DFT results

Compound & Space group & Method & Orbital moment of the most magnetic atom in PBE [μB] \\
\hline
full-Heusler Ni$_{2}$MnGe & - & PBE with spin-orbit coupling in second variation & 0.018 \\
CuAu-I-type platinum manganese & - & PBE with spin-orbit coupling in second variation & 0.035 \\
MnP-type iron monoarsenide & - & PBE with spin-orbit coupling in second variation & 0.052 \\
MnTcO3 & R-3 & PBE with spin-orbit coupling in second variation & 0.005 \\